Calculated properties

1. monoclinic ZrO$_{2}$ in P2$_{1}$/c, Cl–Ge complex (ClO–GeZr), charge 0, spin 1/2, on the O site with 3 Zr at a mean 2.09 Å, about C1 symmetry, nucleus: O with 1 Ge at 1.99 Å and 2 Zr at 2.09 Å, 1.99 Å from the atom with the most spin: DD-PBE0 on HSE06 geometries (remark: this charge is never the stable one) Fermi contact hyperfine coupling a$_{iso}$ of ¹⁷O -20.6 MHz, axial component of the ¹⁷O hyperfine tensor, (A∥ − A$_{iso}$)/2 -8.23 MHz, electric quadrupole interaction constant eQV_zz/h of O-17 -2.75 MHz, site spin magnetisation (Voronoi-cell integration) 0.053 electrons
2. monoclinic HfO$_{2}$ in P2$_{1}$/c, Mg–Ti complex (MgHf–TiHf), charge -1, spin 1/2, about C1 symmetry, nucleus: O with 3 Hf at 2.05 to 2.19 Å, 2.61 Å from the atom with the most spin: r2SCAN on HSE06 geometries (remark: this charge is never the stable one; in a test radical the isotropic part was over 25% off the all-electron value) Fermi contact hyperfine coupling a$_{iso}$ of ¹⁷O -19.7 MHz, axial component of the ¹⁷O hyperfine tensor, (A∥ − A$_{iso}$)/2 -14.5 MHz
3. α-Al2O3 in R-3c, C on Al's site next to Ga on Al's site, charge +2, spin 1/2, about C1 symmetry, nucleus: O with 4 Al at 1.88 to 2.04 Å, 2.43 Å from the atom with the most spin: PBEsol on HSE06 geometries Fermi contact hyperfine coupling a$_{iso}$ of ¹⁷O -15.9 MHz, axial component of the ¹⁷O hyperfine tensor, (A∥ − A$_{iso}$)/2 -31.6 MHz, electric quadrupole interaction constant eQV_zz/h of O-17 -1.46 MHz, site spin magnetisation (Voronoi-cell integration) 0.195 electrons